Simulation summary

With r2SCAN molecular dynamics, we obtain for the recoil ejection of TiO from the surface of initially bare TiN(100), then modified (N replaced by 2 O: 1.4 per nm²) (kick along the outward normal to the group TiO as a whole, which has 4 Ti-N and 1 Ti-O bonds to the surface and whose Ti lies 1.65 Å below the highest atom, 0.71 nm² cell at 0 K, one trajectory after a recoil of 7.51 eV) a spin magnetic moment within the atom-centered spheres of the TiO at 170.93 fs into the trajectory of 1.13 μ_B.